{"formula": "C20H28N6O6", "sg": "P-1", "xc": "r2SCAN+rVV10", "C24 [GPa]": 2.9, "C25 [GPa]": -0.5, "C26 [GPa]": -2.9, "C34 [GPa]": -1.2, "C35 [GPa]": 8.9, "C36 [GPa]": -2.0}
{"formula": "ZnGeF6", "sg": "Fm-3m", "xc": "DFT (r2SCAN)", "theoretical direct band gap [eV]": 5.18}